First-principles data

| crystal | symmetry | method | E_form [eV/atom] |
|---|---|---|---|
| triclinic K4MgW3O12 (potassium magnesium tungsten oxide) | P-1 | r2SCAN | -2.45 |
| trigonal TlMnPuBr6 (thallium manganese plutonium bromide) | P-31c | r2SCAN+U | -1.52 |